DFT results

Cd3ZnTe3S (Pmm2) by DFT-PBEsol -> theoretical Eg 0.36 eV
BaPbHgO2Br2 (Cm) by DFT (LDA) -> theoretical Eg 2.61 eV
LuSH (P63/mmc) by DFT-HSE06 -> theoretical Eg 2.81 eV
LaCoSi (P4/nmm), in the YCoSi lattice by DFT-PBEsol -> theoretical Eg 0.00 eV
B5P3AsSb (R3m) by GW (G₀W₀@r²SCAN) -> theoretical Eg 0.78 eV
Co3In2Ge2 (Immm) by HLE17 -> theoretical Eg 0.00 eV
ZnNiP (F-43m) by DFT-r2SCAN -> theoretical Eg 0.00 eV
NaLi3Be2S4 (Cm) by HISS -> theoretical Eg 5.61 eV
SrRuTeO6 (P312), uniaxial strain ε = -2.4% along [0001] by HSEsol -> theoretical Eg 1.78 eV
Ta2W2Ti (C2/m) by r²SCAN+SOC -> theoretical Eg 0.00 eV
Cd6ZnTe7 (R3m) by DFT-PBEsol -> theoretical Eg 0.63 eV
BaSrBiVO6 (R3) by DFT-HSE06 -> theoretical Eg 3.03 eV